Simulation summary

Task: estimate the PBE0-D3(BJ) result for the gas-phase reaction Rh(thd)3 + H2 → RhH(thd)2 + Hthd (thd: 2,2,6,6-tetramethyl-3,5-heptanedionato) (remark: not checked against measurements).
Answer: ΔrH(298 K) 66.7 kJ/mol and ΔrS(298 K, 1 bar) 105 J/(mol K)

Task: estimate the r2SCAN+rVV10//PBE0-D3(BJ) result for the gas-phase reaction Al(CH3CH(CH2)CH3)2(CH2CHCH2) → Al(CH3CH(CH2)CH3)(CH2CHCH2) + CH3CH(CH2)CH3 (remark: not checked against measurements).
Answer: heat of reaction, ΔH, at 298 K 278.9 kJ/mol

Q: What does r2SCAN-D4//ωB97X-D3(BJ) give for the gas-phase reaction RuO4 + Si(NH2)3 → RuO3 + Si(O)(NH2)3 (second reactant: a molecular model of a K centre, which is a threefold Si with an unpaired electron; surface modeled: silicon nitride) (remark: not checked against measurements; the pair has a much lower bound form, so the molecule may stay on the site instead)?
A: The reaction enthalpy ΔH_r (298 K) is -62.9 kJ/mol.

Task: estimate the r2SCAN-D4//PBE0-D3(BJ) result for the gas-phase reaction Al(Me-amd)(CH3)2 → AlH(CH3)2 + CH3NC(CH3)NCH2 (Me-amd: N,N'-dimethylacetamidinate) (remark: the same calculation in ωB97M-V missed its lab check).
Answer: heat of reaction, ΔH, at 298 K 326.3 kJ/mol

Q: What does PBE0-D3(BJ)//ωB97X-D3(BJ) give for the gas-phase reaction HfCpCl3 + SiH(NH2)3 → HfHCpCl2 + SiCl(NH2)3 (second reactant: a molecular model of a hydride on nitride; surface modeled: silicon nitride) (remark: not checked against measurements)?
A: The reaction enthalpy ΔH_r (298 K) is 74.4 kJ/mol.

Q: What does ωB97M-V//PBE0-D3(BJ) give for the gas-phase reaction Si2H6 + H2O → SiH2(SiH3)(OH) + H2?
A: The ΔrH(298 K) is -62.9 kJ/mol, the reaction Gibbs energy, Δ_rG, at T = 298 K and p = 1 bar is -59 kJ/mol, the reaction Gibbs energy, Δ_rG, at T = 500 K and p = 1 bar is -57 kJ/mol and the reaction Gibbs energy, Δ_rG, at T = 700 K and p = 1 bar is -56 kJ/mol.

Task: estimate the PBE0-D3(BJ) result for the gas-phase reaction Cu(P(CH3)3)Cp → CuCp + P(CH3)3 (remark: not checked against measurements).
Answer: heat of reaction, ΔH, at 298 K 221.8 kJ/mol and entropy change of the reaction at 298 K and 1 bar 166 J/(mol K)

Task: estimate the r2SCAN-D4//ωB97X-D3(BJ) result for the protolytic elimination of CH₄ from Zn(CH₃)₂ + HCOOH to form Zn(HCOO)(CH₃) in the gas phase.
Answer: reaction enthalpy ΔH_r (298 K) -126.3 kJ/mol